Simulation summary

Lu4GaNbO10 in Cc by HSE06 → theoretical band gap Eg 5.00 eV
InGa3TeSe3 in P3m1, (0001) in-plane biaxial strain of +2% by HSE06 (remark: doubtful: the step to a band edge, which was taken from another method's bands, may not hold here) → theoretical band gap Eg 0.48 eV
In6N5P in P3m1 by AM05 → theoretical band gap Eg 0.00 eV
Ga2NP in P3m1, ε_biax = +2% in the (0001) plane, all other strains zero by PBE → theoretical band gap Eg 0.00 eV
TaMoAs2Cl2 in Cm, +1.2% [001] uniaxial strain by PBE+D3(BJ) → theoretical band gap Eg 0.00 eV
NaZnF3 in Pnma, (001) in-plane biaxial strain of +3% by HSE06@PBE → theoretical band gap Eg 6.25 eV
HfPtTe4 in P2/m, at 2 GPa by r2SCAN+D3(BJ) → theoretical band gap Eg 0.00 eV
CsLaZr2O6 in Amm2, -2% [010] uniaxial strain by PBE → theoretical band gap Eg 3.14 eV